Simulation summary

| crystal | space group | system | functional | electron effective mass [m_0] |
|---|---|---|---|---|
| Cs2KBiBr6 | Fm-3m | - | PBEsol | 0.48 |
| NaCuCdS2 | P3m1 | at p = 3 GPa | r2SCAN+rVV10 | 0.19 |
| BiCrI6 | C2 | - | LAK | 1.38 |
| Mg3In2O6 | R3m | - | PBEsol | 0.29 |